| Compound | Space group | Case | Method | Lowest optical phonon at the zone centre (negative if imaginary) [cm⁻¹] |
|---|---|---|---|---|
| AgCd2GaTe4 | I-42m | +1% biaxial strain in the (001) plane, other dimensions held | DFT-HSE06 | 36.67 |
| Ca$_2$InO$_3$F | P4/nmm, No. 129 | - | SevenNet-0 (machine-learned potential) | -156.9 |